Simulation summary

CCSD(T)//ωB97X-D3(BJ) run on the gas-phase dissociative electron attachment e⁻ + SiH2(PMe3) → SiH(PMe3)⁻ + H (remark: not checked against measurements) finished: thermochemical threshold energy at 0 K = 2.69 eV
DFT (LDA) run on Hf-doped SrTiO3 perovskite (2 Hf replacing Ti per 8 f.u.), one quasi-random cell, stress-free, space group Cmc21, pseudocubic axes a ≤ b ≤ c (remark: not checked against measurements; functionals give different space groups; the cell is polar, so this may be a frozen ferroelectric's response; omits the quantum motion that keeps real SrTiO3 non-polar; includes local shifts around the defects) finished: ionic polarization from formal charges = 11.2 μC/cm²